| compound | space group | system | method | computed smallest direct gap [eV] |
|---|---|---|---|---|
| rhombohedral Zn3InAlO6 | R3m | +2% uniaxial strain along [0001] | r2SCAN | 1.786 |
| MgGa2PbO6 | R-3 | at 3 GPa | PBEsol | 2.020 |